ZnMoO₄ in No. 13, (001) surface plane, 7.3 Å slab by PBEsol+U (remark: doubtful: it includes the strain energy of another functional's geometry) => γ_surf 1.04 J/m²
LaLuO3 in P3m1, (11-20) surface, 3.7 Å film by PBEsol => ionization potential 4.54 eV
Fr₂MoAgBr₆ in No. 225, Cs-for-Fr substitution (Cs_Fr), substituted fraction x = 1/8 by r2SCAN => net magnetic moment of the simulation cell (spin only) 12 μ_B, maximum local spin moment 2.532 μ_B
FeIn₂O₄ in No. 141, neutral In antisite on the Fe site (In_Fe), 28-atom host supercell by PBEsol+DMFT => largest paramagnetic-state d-shell local moment at long times 3.875 μ_B, maximum equal-time d-shell moment 3.893 μ_B
CaRuGa2 in R-3m, (11-20) surface, 6.3 Å film by r2SCAN => average nearest-neighbour interatomic distance 2.619 Å, slab thickness d between the centres of the outermost atoms 4.300 Å, shortest interatomic distance d_min 2.426 Å
ZrTa₂Ir₉ in No. 123, neutral Ir vacancy (V_Ir) (site 2 of 4), pure-element reservoirs, 24-atom supercell by MACE-MPA-0 (machine-learned potential) => energy of formation 2.91 eV
ScI₃, Ti-for-Sc substitution (Ti_Sc) in a sheet, substituted fraction x = 1/8 by r2SCAN => substitution energy E_sub 2.03 eV
Ca₂Pd₃Ga in No. 166, neutral Pd vacancy (V_Pd), 24-atom host supercell by r2SCAN => electronic DOS in a window of about ±0.4 eV centered on the Fermi energy 0.399 states/eV per atom